Simulation summary

We ran HSE06-D3(BJ)//r2SCAN+rVV10 on the reaction NH2* + CF3COOH → O2CCF3* + NH3 on amorphous Si3N4 with 4.3 NH2 and 4.3 NH per nm² (1.16 nm² cell) (remark: not checked against measurements; its edge-sharing tetrahedra may be unusually reactive; one patch of a glass that a learned potential made; the slab has a lower form) and found that its final-state energy with products adsorbed, relative to reactants at infinite separation is -1.26 eV, its E(separated products) − E(separated reactants) is -0.74 eV and its desorption energy of the gaseous by-product is 0.51 eV.